HSE06 on r²SCAN geometries run on amorphous In-Ga-Zn oxide (In:Ga:Zn = 1:2:1), O atom (bonded to 2 Ga and 1 Zn; 2.91 Å from the defect) at an O vacancy holding one H (charge -1; as H on metal; the missing O was bonded to 2 In and 1 Ga; nearest metals Zn at 1.6 Å, Ga at 1.7 Å, In at 2.3 Å, In at 2.5 Å and In at 3.7 Å) (remark: such values missed their lab check; a learned potential made the glass; metals trap two of the electrons, and in HSE06 such forms are almost never as stable as charge +1) finished: quadrupole coupling C_Q of ¹⁷O = -5.27 MHz
LAK on r²SCAN geometries run on amorphous indium-gallium oxide (1:5 In:Ga), O atom (bonded to 1 In and 2 Ga; 3.75 Å from the defect) at interstitial H (charge +1; as a hydroxyl; nearest metals Ga at 2.3 Å, Ga at 2.5 Å, Ga at 2.5 Å, Ga at 2.7 Å and Ga at 3.2 Å) (remark: such values missed their lab check; a learned potential made the glass) finished: quadrupole coupling C_Q of ¹⁷O = 5.25 MHz
LAK on r²SCAN geometries run on amorphous indium-zinc oxide (2:1 In:Zn), O atom (bonded to 1 In and 3 Zn at 1.94 to 2.23 Å), quenched, defect-free, sample ID 6 (remark: such values missed their lab check; a learned potential made the glass) finished: quadrupole coupling C_Q of ¹⁷O = -2.16 MHz
LAK on r²SCAN geometries run on amorphous indium-gallium oxide (2:1 In:Ga), O atom (bonded to 4 In at 2.12 to 2.39 Å), quenched, defect-free, sample ID 3 (remark: such values missed their lab check; a learned potential made the glass) finished: quadrupole coupling C_Q of ¹⁷O = -3.01 MHz